Calculated properties

MnP-type rhodium germanide (001) surface, film thickness 12.9 Å by r2SCAN => vacuum work function 4.67 eV
WTiO4 (100) surface (I-4m2, #119), film thickness 3.9 Å by r2SCAN => vacuum work function 3.90 eV
AuCuIn8 (010) surface (C222, #21), film thickness 12.2 Å by AM05 => vacuum work function 3.72 eV
Cu2TlSe2 (I4/mmm), (101) surface, 3.7 Å film by PBEsol => vacuum work function 5.20 eV
TiSSe (P6_3mc, #186), atomically thin sheet, 1-layer by PBE+D3(BJ) (remark: doubtful) => vacuum work function 5.38 eV
Pt2GeSi (010) surface (P2_1/m, #11), film thickness 3.6 Å by PBE => vacuum work function 4.78 eV
W2MoGe2Si4 (Fmm2), (100) surface, 4.6 Å film by PBEsol => vacuum work function 4.72 eV
thorium dodecaboride (001) surface (Fm-3m, #225), film thickness 11.3 Å by rVV10 => vacuum work function 5.09 eV